Simulation summary

formula  symmetry  theory  result
Cu4ZnCdGe2S2Se6  Cm, No. 8  PBEsol  atomic volume 21 Å³ per atom
LaInAl  P-6m2, No. 187  r2SCAN  mean density of states in a window of roughly ±0.2 eV centred on E_F 0.465 states/eV per atom; Fermi-surface average of v_F 5.415 10⁵ m/s